Formula & Space group & Case & Functional & Remark & Average electron effective mass [m_e] & experimental value \\
\hline
Cd3HgTe4 & Pm & -1.5% uniaxial strain along [010] & PBE & doubtful: the gap is so narrow that the bands may be inverted & 0.03 & - \\
ordered ZnS$_{0.6}$Se$_{0.4}$ & Cm & +2% uniaxial strain along [001] & r2SCAN & - & 0.16 & - \\
NaScW2O8 & I-4 & - & PBE & - & 2.07 & - \\
MgCd2BeS4 & P3m1 & - & r2SCAN & - & 0.25 & - \\
Pb$_{2}$ZrSnO$_{6}$ & Pmm2 & - & PBEsol & - & 0.34 & - \\
cesium bromide & Pm$\bar{3}$m & on the lattice of TlBr & WC & - & 0.45 & - \\
Na$_{2}$PtH$_{4}$ & I4/mmm & +1.5% biaxial strain in the (100) plane & PBEsol & - & 0.52 & - \\
monoclinic Pb3SSeTe & Cm & - & PBE & doubtful & 0.24 & - \\
Pb$_{6}$SeTe$_{5}$ & C2/m & +2.4% biaxial strain in the (100) plane, other dimensions held & PBE & - & 0.14 & - \\
WSSe & Cm & -0.8% biaxial strain in the (100) plane & PBE+D3(BJ) & doubtful & 0.45 & - \\
CsCu$_{2}$Cl$_{3}$ & Cmcm & +4.5% biaxial strain in the (001) plane, other dimensions held & PBE & - & 0.43 & - \\
t-tellurium & - & -1.5% biaxial strain in the (10-10) plane & PBE & doubtful: the gap is so narrow that the bands may be inverted & 0.23 & unstrained Te (P3121): electron mass 0.08 m_e \\
ordered Li$_{3}$P$_{0.5}$As$_{0.5}$ & P$\bar{6}$m2 & - & AM05 & - & 0.29 & - \\
WSeTe & - & isolated sheet, +1% uniaxial strain in its plane, at right angles to a shortest lattice vector & PBEsol & - & 0.33 & - \\
ordered Sn$_{0.5}$Si$_{0.5}$O$_{2}$ & P$\bar{4}$2$_{1}$m & - & PBE & - & 0.26 & - \\
cubic barium titanate & Pm$\bar{3}$m & -2.4% biaxial strain in the (001) plane, other dimensions held & LDA & - & 0.51 & unstrained BaTiO3 (phase not stated): electron mass 10 m_e (smallest effective mass, slightly oxygen-deficient) \\
TiPBr & P3m1 & - & PBE & doubtful & 1.10 & - \\
Cd4ZnS3Se2 & R3m & +0.8% biaxial strain in the (0001) plane & PBEsol & - & 0.08 & - \\
ordered W$_{0.5}$Mo$_{0.5}$Se$_{2}$ & P$\bar{6}$m2 & +1% biaxial strain in the (0001) plane & PBE+D3(BJ) & - & 0.53 & - \\
ScInN2 & P3m1 & - & revTPSS & - & 0.17 & - \\
W$_{2}$Mo$_{2}$S$_{7}$Se & Pm & - & rev-vdW-DF2 & doubtful: the k-points may have missed a band edge, or a crossing of bands & 0.60 & - \\
K$_{3}$TaNb$_{2}$O$_{9}$ & Cm & -1% biaxial strain in the (100) plane & PBE & - & 0.45 & - \\
CaB2PtO6 & R-3 & - & PBE & doubtful & 2.83 & - \\
magnesium chloride & P4$_{2}$/mnm & -1% biaxial strain in the (001) plane & PBE+D3 & - & 0.35 & - \\